Calculated properties

compound & symmetry & case & theory & remark & transverse strain (along [010], at 22.5% tensile strain) [%] & transverse strain (along [010], at 25% tensile strain) [%] & transverse strain (along [010], at 27.5% tensile strain) [%] & transverse strain (along [010], at 30% tensile strain) [%] & transverse strain (along [010], at 32.5% tensile strain) [%] \\
\hline
Ru & Fm-3m & under a constant hydrostatic pressure of 4 GPa, in tension along [100], other stresses relaxed, stress and strain counted from the hydrostatic state & r2SCAN meta-GGA & past the first instability in r2SCAN & -5.0 & -5.5 & -5.9 & -6.4 & -6.8 \\